[DFT (r2SCAN)] Ir6Cd3AlGa2 [Cmmm]: formation energy from the elements = -0.26 eV atom⁻¹
[optB88-vdW] Pb3SnS3Se [R3m]: formation energy from the elements = -0.67 eV atom⁻¹
[SOGGA] rhombohedral Zn4Sn2MgO7 [R3m] (remark: doubtful: it includes the strain energy of another functional's geometry): formation energy from the elements = -1.41 eV atom⁻¹
[DFT-PBEsol] orthorhombic Al4InPAs4 [Imm2]: formation energy from the elements = -0.40 eV atom⁻¹
[PET-OMat-S (machine-learned potential)] Ta2CN [P3m1]: formation energy from the elements = -0.42 eV atom⁻¹
[DFT (r2SCAN)] trigonal PbInScI6 [P312]: formation energy from the elements = -1.16 eV atom⁻¹
[MS-B86bl] InGa3P4 [Amm2] (remark: doubtful: it includes the strain energy of another functional's geometry): formation energy from the elements = -0.33 eV atom⁻¹
[DFT-PBEsol] orthorhombic HfAg2BaSe4 [I222]: formation energy from the elements = -0.98 eV atom⁻¹